Computed values

According to HSE06, the (100) surface of SnTe5 [P2/m] (16.4 Å film) has a calculated band gap of 0.00 eV. According to r2SCAN-L, the barium osmium cobalt oxide BaOsCoO6 [No. 149] has a maximum atom-resolved spin moment of 0.651 Bohr magnetons. According to HSE06, the (10-10) face of yttrium zirconium nitride YZrN2 [No. 166] (9.5 Å thick film) has a calculated band gap of 0.00 eV. According to HSE06, a neutral H interstitial (H_i) in rubidium lithium palladium fluoride RbLiPdF6 [No. 149] (pure-element reservoirs, 27-atom supercell) has a defect formation enthalpy ΔHf of -0.93 eV. According to MS-PBEl, the V-Mo compound VMo6 [No. 166] has a density of electronic states g(E) within roughly 0.2 eV on either side of the Fermi level of 0.508 states/eV per atom. At the PBEsol level, a neutral native Ba interstitial (Ba_i) in barium tin sulfide Ba5SnS6 [No. 12] (pure-element reservoirs, 36-atom supercell) shows a defect formation enthalpy ΔHf of -0.25 eV. According to HSE06, the (100) surface of Cs2MoOF5 [I4mm] (12.9 Å film) has a maximum atom-resolved spin moment of 0.533 Bohr magnetons. According to LDA, the Mo-Mn-Cr-Fe compound Mo2Mn2CrFe [No. 12] has a density of electronic states g(E) within roughly 0.4 eV on either side of the Fermi level of 1.289 states/eV per atom. According to MS1, the Ti-Nb-Mn compound TiNbMn4 [No. 164] (remark: doubtful: it includes the strain energy of another functional's geometry) has an E_form of -0.05 eV atom⁻¹. According to HSE06, a (0001)-oriented D024 TiPt3 surface (6.7 Å thick film) has a calculated band gap of 0.00 eV. According to LDA, Hg substituting for Tl in SrTl2O2 [R-3m] (1 in 14) (remark: doubtful: it includes the strain energy of another functional's geometry) has a substitutional energy of 1.39 eV. At the PBEsol level, a neutral Pd vacancy defect (VPd) (site 1 of 3) in strontium palladium silicide SrPd4Si [No. 51] (pure-element reservoirs, 24-atom supercell) shows a defect formation enthalpy ΔHf of 1.61 eV. At the HSE06 level, a neutral In vacancy (site 3 of 4) in In4S3Se3 [Cm] (30-atom cell, from the pure elements) shows a defect formation enthalpy ΔHf of 4.34 eV. At the r2SCAN level, Ru on the Fe site (RuFe) in yttrium iron germanide YFe2Ge2 [No. 139] (1/10 substitution) (remark: doubtful: it includes the strain energy of another functional's geometry) shows a substitutional energy of -0.59 eV. According to r2SCAN, the Zr-Cu-Ga compound ZrCuGa [No. 187] has a lattice parameter a of 4.163 angstrom and a cell length c of 6.598 angstrom. At the r2SCAN level, Ag4Te3SeS2 [Cm] shows an E_form of -0.03 eV atom⁻¹. According to PBEsol, the (100) face of lanthanum copper aluminum silicide LaCuAlSi2 [No. 119] (8.1 Å thick film) has an E_vac − EF of 3.83 eV. At the HSE06 level, Re on the Mg site (ReMg) (4-fold site) in Mg2SiO4 [No. 36] (1/12 substitution) (remark: doubtful) shows a calculated widest band gap in the vicinity of the Fermi level of 2.183 eV. As measured, undoped Mg2SiO4 (forsterite, Pnma) has a band gap of 8.8 eV (298 K, approximate value). According to r2SCAN, the (100) face of yttrium palladium silicide YPd7Si2 [No. 139] (4.0 Å thick film) has an E_vac − EF of 4.20 eV. According to HSE06, a neutral As vacancy (next to 2 Al and 2 In) in In3Al2As5 [I-4m2] (30-atom cell) has a calculated widest band gap in the vicinity of the Fermi level of 0.919 eV and a calculated energy gap between occupied and unoccupied states of 0.000 eV. According to HSE06, a (11-20)-oriented Ba3Se2Po surface [No. 164] (9.5 Å thick film) has a calculated lowest direct band-gap energy E_dir of 2.434 eV. According to r2SCAN+rVV10, the (001) face of titanium oxide Ti5O2 [No. 15] (13.4 Å thick film) (remark: doubtful: it includes the strain energy of another functional's geometry) has a γ_surf of 2.47 J/m². According to HSE06, the (10-10) surface of V3Mo2Cr4 [P-3m1] (7.2 Å film) has an E_vac − EF of 4.09 eV. At the r2SCAN+SOC level, ordered Hf3.5Zr0.5SiC2 [No. 8] (remark: doubtful: it includes the strain energy of another functional's geometry) shows an E_mix (ref. Zr4SiC2 and Hf4SiC2, both Cmcm) of 6.740 meV per atom. According to vdW-DF2, Al on the Zn site (AlZn) in calcium copper zinc germanide Ca2Cu4ZnGe3 [No. 115] (1/4 substitution) (remark: doubtful: it includes the strain energy of another functional's geometry) has a substitutional energy of -0.37 eV. According to HSE06, a (100)-cut slab of rubidium gold copper telluride Rb2AuCuTe2 (thickness: approx. 8 Å, indexing: ordered cell, substitution: Cs for outermost Rb) has a calculated band gap of 2.15 eV. According to r2SCAN, a neutral Y vacancy defect (VY) in a sheet of Y2GeCl2 (simulation box of 45 atoms) (remark: doubtful) has an E_vac − EF of 4.36 eV. At the HSE06 level, the (001) face of silver sulfide AgS2 [No. 205] (6.1 Å thick film) shows an E_vac − EF of 5.57 eV. At the optB88-vdW level, a neutral Mg vacancy defect (VMg) in Mg-Pd-In compound MgPd4In3 [No. 139] (simulation box of 32 atoms) shows a density of electronic states g(E) within roughly 0.4 eV on either side of the Fermi level of 0.371 states/eV per atom. At the PBEsol level, the (11-20) face of lead hafnium oxide PbHfO3 [No. 148] (11.3 Å thick film) shows a valence band maximum below the vacuum level of 5.92 eV. At the r2SCAN level, the Ba-Ca-Mg compound BaCaMg [No. 12] shows a density of electronic states g(E) within roughly 0.4 eV on either side of the Fermi level of 1.171 states/eV per atom. According to PBEsol, the Ta-Nb-Fe compound Ta3Nb4Fe [No. 123] has a density of electronic states g(E) within roughly 0.4 eV on either side of the Fermi level of 1.079 states/eV per atom, a spin polarisation in the vicinity of the Fermi level of 2.93 % and a maximum atom-resolved spin moment of 1.050 Bohr magnetons.